Task: estimate the DFT (r2SCAN) result for Ag7CmNbV7O8F32 (P1).
Answer: density 4.92 g/cm³, energy above competing phases 28 meV/atom and cohesive energy 4.67 eV/atom

Task: estimate the r²SCAN+rVV10 result for Ca4Bi2O (I4/mmm).
Answer: bulk modulus 51 GPa